We ran r2SCAN on hafnium at the Σ5 (001) twist grain boundary in face-centered cubic rhodium (most stable site, solute coverage of 1 atom per 0.72 nm²) and found that its distance between the hafnium solute and its closest rhodium neighbor is 2.76 Å, its Hf solute charge from Bader analysis is 1.81 e and its atomic volume of the Hf solute (Voronoi) is 15.8 Å^3.